Computed values

In₂PN in #115
functional: RPBE
mixing energy relative to InP and InN in the F4̄3m structure: 143.6 meV atom⁻¹